DFT results

| Compound | Case | Theory | Remark | Electric quadrupole interaction constant C_Q(⁶⁷Zn) [MHz] |
|---|---|---|---|---|
| a-InGaZnO$_4$ model prepared by cooling at 270 K/ps | Zn atom (bonded to 4 O; 2.91 Å from the defect) at an O vacancy holding one H (charge +1; as H on metal; the missing O was bonded to 1 Ga and 3 Zn; nearest metals Ga at 1.8 Å, Zn at 2.1 Å, Zn at 2.3 Å, Zn at 2.8 Å and Zn at 2.9 Å) | HSE06 on r2SCAN geometries | such values missed their lab check; a learned potential made the glass | -23.0 |